compound & case & theory & remark & min. E_seg, E(most stable segregation site) − E(most stable site in bulk W) [eV] \\
\hline
Cl at the Σ3 (111) symmetric tilt boundary about [1-10] in bcc W & 1.44 solute atoms per nm² & RPBE & the same calculation in r2SCAN missed its lab check & -2.00 \\